Computed values

formula & symmetry & method & result \\
\hline
La2YC3O9F3 & Amm2 & DFT (r2SCAN) & Y–neighbour distance averaged over the 11 closest atoms 2.551 Å \\
SrAgIn$_{2}$Ge & #107 & DFT-PBEsol & calculated band gap 0.00 eV \\